Simulation summary

Q: What does HLE17 give for Mn3HgS3Te (Pmm2) (on the lattice of Mg3HgS3Te)?
A: The largest spin moment on one atom is 4.568 μB.

Q: What does B3LYP give for Rb2TeCl4I2 (I4/m)?
A: The calculated band gap is 2.93 eV.

Task: estimate the r²SCAN result for HfZrNi4B4 (Cmmm) (+2.4% shear strain between [001] and [010]).
Answer: mean distance to the nearest neighbour 2.070 Å, shortest distance from B to its first shell of neighbours 1.768 Å and longest distance from B to its first shell of neighbours 1.778 Å

Task: estimate the HSE result for Al2As3In2N (P-4m2).
Answer: density 4.930 g/cm³, mean distance to the nearest neighbour 2.370 Å, lattice constant a 3.973 Å, lattice constant c 11.14 Å and mean distance from the N site to its 4 nearest neighbours 2.257 Å

Q: What does WC give for CNNb2Ti2 (Pm) (remark: doubtful: it includes the strain energy of another functional's geometry)?
A: The formation energy is -1.03 eV/atom.

Q: What does SOGGA11-X give for B5N4P (I-4) (uniaxial strain ∥ [001]: +0.8%)?
A: The calculated smallest direct gap is 6.814 eV.

Task: estimate the GGA-PBEsol result for ZnCd4SSe4 (Imm2).
Answer: formation energy -0.59 eV/atom

Task: estimate the r²SCAN result for MoZn2 (R-3m) (fixed MoPd2 cell).
Answer: resistivity times mean free path, ρλ (in the basal plane) 8.987 10⁻¹⁶ Ω m² and resistivity times mean free path, ρλ (along c) 18.14 10⁻¹⁶ Ω m²

Task: estimate the r²SCAN0 result for CsF6KSe (P312).
Answer: calculated band gap 6.84 eV

Q: What does r²SCAN give for CdTe3Zn2 (Cc) (+0.75% (001) biaxial strain)?
A: The static dielectric constant is 10.9.

Q: What does GGA-PBEsol give for GaLiMgZn2 (I-4m2)?
A: The lowest optical phonon at the zone centre (negative if imaginary) is 72.31 cm⁻¹.

Task: estimate the r²SCAN+rVV10 result for As4SSc4Zn (R3m).
Answer: formation energy -1.03 eV/atom